Simulation summary

rutile titania (space group P42/mnm, no. 136), H interstitial defect (H_i), charge 0, spin 1/2, about C1 symmetry, nucleus: Ti with 6 O at 1.97 to 2.12 Å, with the most spin
functional: PBEsol on HSE06 geometries
remark: hardly checked against measurements for such a metal; the orbital term is left out, and may be large
titanium-47 axial hyperfine parameter b, defined by A∥ = a + 2b: 6.61 MHz